Computed values

- Ti2Ge [I4/mmm], (001) slab, 14.3 Å slab: HSE06 calculated band gap 0.00 eV